Simulation summary

compound  case  method  remark  result
Sc_Ru defect 4.6 Å below the Ru(101̄0) surface  -  BEEF-vdW on rescaled rev-vdW-DF2 geometries  the same calculation in rev-vdW-DF2 missed its lab check on pure metals  substitution energy (Sc taken from solid Sc, Ru returned to solid Ru) -0.41 eV
Pd in place of one Ti atom 4.2 Å below the Si-terminated C49-TiSi2(021) surface  axes a < c < b  r²SCAN+rVV10 on rescaled rev-vdW-DF2 geometries  the same calculation in rev-vdW-DF2 missed its lab check on pure metals; the real surface would probably be partly covered by its own adatoms  substitution energy (Pd taken from solid Pd, Ti returned to solid Ti) 2.81 eV; segregation energy (from the like site 4.5 Å deep, negative if this site is favored) 0.13 eV